HfSe4Ta, two-dimensional (2D) nanosheet, -1% in-plane uniaxial strain perpendicular to the shortest lattice vector | PBE | work function: 4.82 eV
HfSTe, two-dimensional (2D) nanosheet | PBEsol | work function: 4.96 eV
TaSnS2Se2, sheet, -0.8% biaxial strain in its plane | LDA | work function: 5.48 eV
zinc indium sulfide, two-dimensional (2D) nanosheet, uniaxial strain of +3% parallel to the shortest primitive vector, no Poisson relaxation | PBE (remark: doubtful) | work function: 6.71 eV
Se4SnTi, two-dimensional (2D) nanosheet | r²SCAN | work function: 5.87 eV
CoTiO2Br2, sheet, +2% uniaxial strain in its plane, at right angles to a shortest lattice vector | LDA (remark: doubtful) | work function: 5.53 eV
titanium tribromide, two-dimensional (2D) nanosheet | PBEsol | work function: 4.89 eV
zirconium pentatelluride, two-dimensional (2D) nanosheet | PBEsol (remark: doubtful) | work function: 4.39 eV
MoNbO4, two-dimensional (2D) nanosheet | LDA | work function: 7.69 eV
GeSb2Se4, two-dimensional (2D) nanosheet, +2.4% equibiaxial in-plane strain | LDA (remark: doubtful) | work function: 5.34 eV
MoSeTe, sheet, +1.5% biaxial strain in its plane | r2SCAN+rVV10 | work function: 4.84 eV
FeBr2, sheet, +1% biaxial strain in its plane | LDA | work function: 5.27 eV
NbPt2S3Se3, two-dimensional (2D) nanosheet | r2SCAN+D3(BJ) (remark: doubtful) | work function: 5.52 eV
S2Se2VW, two-dimensional (2D) nanosheet, at the lattice parameters of NbWS2Se2 | PBEsol | work function: 5.66 eV
BiGeSbSe4, two-dimensional (2D) nanosheet, +2.4% equibiaxial in-plane strain | PBEsol (remark: doubtful) | work function: 5.79 eV
niobium diselenide, two-dimensional (2D) nanosheet | PBE+rVV10L | work function: 4.93 eV